DFT results

We ran DFT (PBE) on the (11-20) surface of Ag2ClBr in R-3m (4.1 Å film) and found that its ionisation energy is 6.55 eV. When an ordered Ga₀.₅Al₀.₅Sb₀.₂₅As₀.₇₅(112̄0) slab in R3m, no. 160 (10.4 Å film) is calculated with r2SCAN meta-GGA, the ionisation energy is 5.14 eV. We ran r2SCAN+D3(BJ) on a 2D sheet of ordered BiSbS₁.₅Te₁.₅ in Cm, no. 8 (1 layer) (remark: doubtful) and found that its ionisation energy is 6.15 eV. When a 2D sheet of Sb₂OS₂ in C2/m, no. 12 (1 layer) is calculated with SCAN, the ionisation energy is 5.56 eV. We ran DFT-LDA on a sheet of BP in P63/mmc (2 layers) and found that its ionisation energy is 5.36 eV. We ran DFT (PBE) on the (11-20) surface of WMoN2 in P3m1 (5.9 Å film) and found that its ionisation energy is 4.14 eV. When an ordered Hg₀.₅Zn₀.₅Te(112̄0) slab in R3m, no. 160 (4.4 Å film) is calculated with WC, the ionisation energy is 5.21 eV. When a neutral Te-site vacancy (next to 1 Bi and 2 Sc) in a sheet of BiScSeTe₂ (20-atom cell) is calculated with revTPSS (remark: doubtful), the ionisation energy is 4.91 eV. When a CaHgF₄(100) slab in Cmmm, no. 65 (10.9 Å film) is calculated with HSE06@PBE, the ionisation energy is 9.38 eV. When the (11-20) surface of Zn2STe in R3m (4.0 Å film) is calculated with DFT (PBE), the ionisation energy is 5.72 eV. When a 2D sheet of ordered Sn₀.₂₅Ge₀.₇₅C is calculated with HSE06 hybrid DFT, the ionisation energy is 5.17 eV. When a cubic RbBH₄(001) slab in F4̄3m, no. 216 (13.9 Å film) is calculated with PBE+D3, the ionisation energy is 6.55 eV. When a ST12 Ge(001) slab (5.4 Å film, hydrogen-capped) is calculated with DFT (PBEsol), the ionisation energy is 5.19 eV. When a B1 CsCl(001) slab (6.9 Å film) is calculated with DFT (PBEsol), the ionisation energy is 5.80 eV. Experimentally, CsCl (Pm-3m) has an ionisation energy of 7.71 eV (photoelectric threshold). We ran DFT (PBE) on the (010) surface of In3Ga2P3As2 in Cm (4.1 Å film) and found that its ionisation energy is 5.33 eV. When a 2D sheet of ZnPS₃ in C2/m, no. 12 (1 layer) is calculated with HSE06@PBE, the ionisation energy is 6.72 eV.